Simulation summary

## Y$_4$As$_3$N [Pm$\bar{3}$m]
DFT (PBEsol) results
formation energy per atom: -1.36 eV atom⁻¹

## ZrNiSb [P6$_3$mc]
DFT (LDA) results
formation energy per atom: -0.67 eV atom⁻¹

## KNa$_3$Se$_2$ [P$\bar{4}$m2]
DFT (r2SCAN) results
formation energy per atom: -1.24 eV atom⁻¹

## Ti$_2$AgCuAl$_2$ [P$\bar{6}$m2]
DFT (r2SCAN) results
formation energy per atom: -0.23 eV atom⁻¹

## Ba2CaSbBr2Cl [P4/mmm]
rev-vdW-DF2 results
formation energy per atom: -1.93 eV atom⁻¹

## Zr$_2$Nb$_2$VN$_5$ [P3m1]
PET-OMAD-S (machine-learned potential) results
formation energy per atom: -1.40 eV atom⁻¹

## Pb$_2$Sn$_2$Se$_2$STe [Pmmm]
DFT (LDA) results
formation energy per atom: -0.42 eV atom⁻¹

## Sc$_4$SiGeS$_2$ [I$\bar{4}$m2]
SCAN+rVV10 results
formation energy per atom: -1.52 eV atom⁻¹

## Mg$_4$Rh$_4$PbSi$_3$ [I4mm]
OFR2 results
remark: doubtful: it includes the strain energy of another functional's geometry
formation energy per atom: -0.50 eV atom⁻¹

## ScAuSe2 [R-3m]
hybrid DFT (HSE06) results
formation energy per atom: -1.23 eV atom⁻¹

## YRu$_2$Ga$_2$C [P4/mmm]
BLYP results
remark: doubtful: it includes the strain energy of another functional's geometry
formation energy per atom: -0.34 eV atom⁻¹

## Na$_2$HgSiTe$_4$ [I$\bar{4}$2m]
DFT (r2SCAN) results
formation energy per atom: -0.48 eV atom⁻¹

## Sc$_2$HfSe$_4$ [Cmmm]
DFT (r2SCAN) results
formation energy per atom: -1.78 eV atom⁻¹

## GeAsSe [Pnna]
r2SCAN+D3(BJ) results
formation energy per atom: -0.20 eV atom⁻¹

## Ga$_3$BN$_2$As$_2$ [Cm]
PET-MAD-S 1.6 (machine-learned potential) results
formation energy per atom: -0.22 eV atom⁻¹

## MgAgVO$_4$ [I$\bar{4}$]
DFT (r2SCAN) results
formation energy per atom: -2.20 eV atom⁻¹

## Nb$_2$SeS$_3$ [Cm]
r2SCAN+D3(BJ)-ATM results
formation energy per atom: -1.21 eV atom⁻¹

## Ba$_3$Bi$_2$O$_5$Se [P4/mmm]
DFT (r2SCAN) results
formation energy per atom: -2.03 eV atom⁻¹

## TiIrCu$_4$ [F$\bar{4}$3m]
DFT (r2SCAN) results
formation energy per atom: -0.19 eV atom⁻¹

## Ca$_3$SrTaNbO$_9$ [P3m1]
N12 results
remark: doubtful: it includes the strain energy of another functional's geometry
formation energy per atom: -2.78 eV atom⁻¹

## CdZn4SeTe4 [R3m]
AM05 results
remark: doubtful: it includes the strain energy of another functional's geometry
formation energy per atom: -0.43 eV atom⁻¹

## YZnGa$_3$ [I4mm]
rVV10 results
formation energy per atom: -0.34 eV atom⁻¹

## SrRuTeO6 [P312]
DFT (PBEsol) results
formation energy per atom: -1.60 eV atom⁻¹

## Cu4Sn2Se3STe2 [P1]
DFT (PBEsol) results
formation energy per atom: -0.20 eV atom⁻¹